## hydroxylated monoclinic HfO2(-111), with 2.3 terminal OH and 2.3 bridging OH per nm², surface Hf atom (bonded to 6 O, and to Cl of the adsorbate; 1.6 Å below the adsorbate-free surface's top heavy atom) beside the adsorbed product of the step O-H* + HfCp2Cl2 → O-Hf(C5H5)2Cl* + HCl, coverage 0.76 per nm²
PBEsol ΔSCF on r2SCAN+rVV10 geometries results
remark: its lab check passed, but had no case like this; its calibration, in a metal, may not carry over; the product may have lower forms; less sure for a transition metal in a compound
binding energy E<sub>b</sub> of the hafnium 4f7/2 level with respect to the vacuum level of the surface without adsorbates (calibrated to one measured line): 21.20 eV